First-principles data

Crystal & Case & Theory & Remark & Formed Hf-O bond length in the final state (FS) [angstrom] \\
\hline
silanol-terminated SiO₂(101) in the α-cristobalite structure, αOH = 4.9 OH/nm² (single silanols only) & reaction Hf-O-H* + Hf(NMe2)4 → Hf-O-Hf(NMe2)3* + HNMe2 (next cycle's ligand exchange; following O-H* + HfCl4 → O-HfCl3* + HCl and then O-HfCl3* + H2O → O-HfCl2(OH)* + HCl and then O-HfCl2(OH)* + H2O → O-HfCl(OH)2* + HCl and then O-HfCl(OH)2* + H2O → O-Hf(OH)3* + HCl; the grafted Hf is bonded to one O and one OH of the surface), cell cross-section 1.63 nm² parallel to the surface & r²SCAN+rVV10 & other bonds change too & 1.96 \\